1. MgZnTe2 (Cm): GGA-PBEsol mass density 4.691 g/cm^3, mean NN distance 2.669 angstrom, unit-cell edge length a 16.30 angstrom, b-axis length 4.394 angstrom, unit-cell edge length c 7.684 angstrom, ∠(a, c) of the conventional cell 117.4 deg